Computed values

r2SCAN meta-GGA predicts that Pr4Cu3Bi8 (P-42m) (face: (0 0 1), rich: Bi) has a surface energy of the lowest termination of (001) at the Bi-rich limit of 0.51 J/m² and a work function of the lowest termination of (001) at the Bi-rich limit of 4.97 eV.